Simulation summary

ScAlTaNbO8 in Cm was studied in SevenNet-l3i5+D3(BJ) (machine-learned potential), where its bulk modulus equals 170 GPa.
ordered Ba0.5Sr0.5ZrO3 in I-42m, tetragonal was studied in rigid-ion Morse (force field), where its bulk modulus equals 158 GPa.
Within PET-OMat-S (machine-learned potential), NiPd5C2 in C2 is found to have a bulk modulus of 153 GPa.
As measured, CaMoO4 (I41/a) has a bulk modulus of 81.5 GPa (single crystal, 298 K, Reuss value from single-crystal elastic constants). scheelite-type CaMoO4 in I41/a, tetragonal was studied in PET-OMat-S (machine-learned potential), where its bulk modulus equals 73 GPa.